formula; symmetry; system; functional; remark; surface energy γ [J m⁻²]
Nb6Mo; C2/m; (100) surface, 15.3 Å film; HSE06 hybrid DFT; doubtful: it includes the strain energy of another functional's geometry; 2.5
ZrTi3V2C6 (100) surface; C2/m; 13.7 Å film; DFT (PBEsol); -; 3.7
Sc5GeTe5 (100) surface; C2/m; 18.1 Å film; HISS; doubtful: it includes the strain energy of another functional's geometry; 1.0
Mg2Zn2Se3Te (010) surface; Cm; 8.3 Å film; HSE06 hybrid DFT; -; 0.4
RbMgSb (100) surface; P4/nmm; 17.0 Å film; TM; doubtful: it includes the strain energy of another functional's geometry; 0.5
SrYCuS3; P21/m; (010) surface, 3.9 Å film; r2SCAN meta-GGA; -; 0.7
Ge4S2SeTe; P21/m; (010) surface, 7.8 Å film; HSE06 hybrid DFT; doubtful: it includes the strain energy of another functional's geometry; 0.1
HfPtPd2 (100) surface; I4/mmm; 5.9 Å film; PET-OMat-S (machine-learned potential); -; 1.9
Co8Cu; I4/mmm; (001) surface, 3.5 Å film; MEAM (force field); -; 1.9
PdCu4Zn5 (110) surface; P4/mmm; 6.3 Å film; HSE06 hybrid DFT; doubtful: it includes the strain energy of another functional's geometry; 1.2
Co2Sb3; R-3c; (10-11) surface, 10.5 Å film; DFT (PBEsol); -; 1.3
InSbSe2 (10-10) surface; R-3m; 4.8 Å film; MACE-MPA-0 (machine-learned potential); -; 0.2